Simulation summary

RPBE on r2SCAN geometries gives Cd migration by the vacancy mechanism in Pd2Si (space group P-62m) (on Pd's site, paired with a vacancy of Pd) (remark: not checked against measurements) a binding energy of the solute–vacancy pair (positive values mean binding) of 0.05 eV.

PBEsol on r2SCAN geometries gives beryllium diffusion via vacancies in niobium diboride (space group No. 191) (substitutional on the Nb site, paired with V_Nb) (remark: not checked against measurements) a binding energy of the solute–vacancy pair (positive values mean binding) of 0.32 eV.

optB86b-vdW on r2SCAN geometries predicts that Ge migration by the vacancy mechanism in ZrB2 (space group P6/mmm) (on Zr's site, paired with a vacancy of Zr) (remark: not checked against measurements; may not be converged with the cell's size) has a binding energy of the solute–vacancy pair (positive values mean binding) of 0.58 eV.

r²SCAN predicts that tin diffusion via vacancies in purple plague (space group No. 225) (substitutional on the Al site, paired with V_Al) (remark: not checked against measurements) has a binding energy of the solute–vacancy pair (positive values mean binding) of 0.33 eV.

PBEsol on r2SCAN geometries predicts that chromium diffusion via vacancies in Ti₂AlC (space group No. 194) (substitutional on the Al site, paired with V_Al) (remark: not checked against measurements) has a binding energy of the solute–vacancy pair (positive values mean binding) of 0.07 eV.

optB86b-vdW on r2SCAN geometries gives rhenium diffusion via vacancies in rhodium aluminide (space group No. 221) (substitutional on the Rh site, paired with V_Rh) (remark: not checked against measurements) a binding energy of the solute–vacancy pair (positive values mean binding) of -0.07 eV.

PBEsol on r2SCAN geometries predicts that Sc migration by the vacancy mechanism in RuSi (space group Pm-3m) (on Ru's site, paired with a vacancy of Ru) (remark: not checked against measurements; may not be converged with the cell's size) has a binding energy of the solute–vacancy pair (positive values mean binding) of 0.38 eV.

RPBE on r2SCAN geometries gives germanium diffusion via vacancies in hafnium carbide (space group No. 225) (substitutional on the C site, paired with V_C) (remark: not checked against measurements) a binding energy of the solute–vacancy pair (positive values mean binding) of 0.12 eV.